Computed values

Compound & Space group & System & Method & Remark & Result \\
\hline
Q³ α-cristobalite SiO$_2$(101) surface (4.9 SiOH nm⁻²) & - & band of the O-H stretch of weakly hydrogen-bonded OH bonded to Si (2 modes per cell) at the reacting site before the step Zn-O-H* + HfCl4 → Zn-O-HfCl3* + HCl (earlier: ZnMe2 binds at O-H and loses Me as CH4, then H2O replaces the grafted group's Me with OH, releasing CH4), 1.6 nm² surface cell & r²SCAN+rVV10 & such values missed their lab check in r2SCAN+rVV10 & intensity-weighted ⟨ν̃_harm⟩ 3691 cm-1; harmonic band position after H → D exchange 2688 cm-1 \\
(0001)-oriented β-Si$_3$N$_4$ with 6.0 NH$_2$ and 6.0 NH surface species per nm² & - & band of the antisymmetric C-H stretch of CH2 bonded to C and N (mixed with the C-H stretch of CH3 bonded to N; 2 modes per cell) at the reacting site after the step N-Hf(NH2)(NEtMe)2* + NH3 → N-Hf(NH2)2(NEtMe)* + HNEtMe (earlier: Hf(NEtMe)4 binds at N-H and loses NEtMe as HNEtMe, then NH3 replaces the grafted group's NEtMe with NH2, releasing HNEtMe), 1.5 nm² surface cell & rev-vdW-DF2 & such values missed their lab check in r2SCAN+rVV10; the product may have lower forms & intensity-weighted ⟨ν̃_harm⟩ 2818 cm-1 \\
bare Ru(0001) & - & band of the C-C stretch of CH3 bonded to C (2 modes per cell) at the reacting site after the step ZnEt2 → ZnEt* + Et*, 1.0 nm² cell & PBEsol & such values missed their lab check in r2SCAN+rVV10; the product may have lower forms & intensity-weighted ⟨ν̃_harm⟩ 999 cm-1 \\
wurtzite AlN & P63mc & B on Al's site next to Sc on Al's site, charge +1, Cs symmetry, local vibrational mode: the highest of 2, mainly a stretch of N-B & RPBE at r²SCAN's lattice & - & harmonic vibrational frequency 1042 cm-1 \\
otherwise H-terminated Si(110) & - & band of the bend of SiH bonded to three Si (8 modes per cell) at the reacting site after the step SnCl4(g) → SnCl3* + Cl* (at two bonded surface atoms (bare Si and bare Si)), 1.3 nm² surface cell & rev-vdW-DF2 & the product may have lower forms & intensity-weighted ⟨ν̃_harm⟩ 605 cm-1 \\
adsorbate-free Mo(110) & - & band of the symmetric Mo-C stretch of CH3 bonded to three Mo (one mode per cell) at the reacting site after the step AlMe3 → AlMe2* + Me*, 1.1 nm² surface cell & rev-vdW-DF2 & such values missed their lab check in r2SCAN+rVV10; the product may have lower forms & harmonic frequency 396 cm-1 \\
gallium nitride (GaN) & - & B$_{Ga}$–N$_{i}$ complex, charge -1, Cs symmetry, local vibrational mode: the 2nd highest of 10, shared by the defect's N and B & HSE06 at r²SCAN's lattice & - & harmonic vibrational frequency 940 cm-1 \\
adsorbate-free Ir(111) & - & band of the rock of CH3 bonded to Si (the highest in wavenumber of 3 such; 3 modes per cell) at the reacting site after the step SiHMe3 → SiMe3* + H*, 1.0 nm² surface cell & PBEsol & such values missed their lab check in r2SCAN+rVV10; the product may have lower forms & intensity-weighted ⟨ν̃_harm⟩ 782 cm-1 \\